MgMn₂Au₃ (P4/mmm, no. 123) | DFT (LDA) (remark: not the ground state) | density of states within about 0.2 eV of the Fermi level: 0.606 states/eV per atom | spin polarisation near the Fermi level: -49.42 % | largest spin moment on one atom: 3.765 μB
ZrCuIn (P6₃mc, no. 186), constrained to the ZrAuIn lattice | HSE12s | density of states within about 0.2 eV of the Fermi level: 0.266 states/eV per atom
Rh₂ZnAl (Fm-3m, no. 225) | DFT-HSE06 | density of states within about 0.2 eV of the Fermi level: 0.212 states/eV per atom | mean Fermi velocity: 10.28 10⁵ m/s
PtZn₂In (I-4m2, no. 119) | r2SCAN+SOC | density of states within about 0.2 eV of the Fermi level: 0.160 states/eV per atom | mean Fermi velocity: 11.82 10⁵ m/s
Ga₃Al₂AsSb₄ (R3m, no. 160) | DFT (LDA) | density of states within about 0.2 eV of the Fermi level: 0.038 states/eV per atom
SrCaZnGa (F-43m, no. 216) | DFT-r2SCAN | density of states within about 0.2 eV of the Fermi level: 0.590 states/eV per atom | Drude plasma energy (mean over directions): 5.074 eV | resistivity times mean free path, ρλ (mean over directions): 13.68 10⁻¹⁶ Ω m²
Rb₂NaCaF₆ (Fm-3m, no. 225), at 6 GPa | optB88-vdW | density of states within about 0.2 eV of the Fermi level: 1.879 states/eV per atom
SnGe₄C (P3m1, no. 156) | DFT (LDA) | density of states within about 0.2 eV of the Fermi level: 0.176 states/eV per atom
HfZr₃CN₃ (Pmm2, no. 25) | AM05 (remark: doubtful: the k-mesh, or the interpolation on it, may be too coarse) | density of states within about 0.2 eV of the Fermi level: 0.304 states/eV per atom
YAg₄Al (F-43m, no. 216), constrained to the YAg₄In lattice | DFT-HSE06 (remark: doubtful: the average over energy may be far from the value at the Fermi level itself, and can even change the other way) | density of states within about 0.2 eV of the Fermi level: 0.135 states/eV per atom
ScHfAg₄ (P4/mmm, no. 123) | SOGGA | density of states within about 0.2 eV of the Fermi level: 0.440 states/eV per atom
Mg₄PtZnGe₂ (P-6m2, no. 187) | BEEF-vdW | density of states within about 0.2 eV of the Fermi level: 0.390 states/eV per atom
rock-salt indium monophosphide (Fm-3m, no. 225) | r2SCAN-L | density of states within about 0.2 eV of the Fermi level: 0.540 states/eV per atom | mean Fermi velocity: 6.599 10⁵ m/s
CrPd₄ (I4/m, no. 87) | TASK (remark: not the ground state) | density of states within about 0.2 eV of the Fermi level: 1.231 states/eV per atom | spin polarisation near the Fermi level: 77.28 % | largest spin moment on one atom: 3.819 μB
La₂Cu₂I (P-6m2, no. 187) | DFT-PBEsol | density of states within about 0.2 eV of the Fermi level: 0.785 states/eV per atom | Drude plasma energy (mean over directions): 2.758 eV | Drude plasma energy (in the basal plane): 3.213 eV | resistivity times mean free path, ρλ (mean over directions): 21.42 10⁻¹⁶ Ω m² | resistivity times mean free path, ρλ (in the basal plane): 16.12 10⁻¹⁶ Ω m²
MoMnIrNi (Pmmm, no. 47) | DFT-r2SCAN (remark: doubtful) | density of states within about 0.2 eV of the Fermi level: 0.444 states/eV per atom | mean Fermi velocity: 4.522 10⁵ m/s | spin polarisation near the Fermi level: -40.88 % | largest spin moment on one atom: 3.103 μB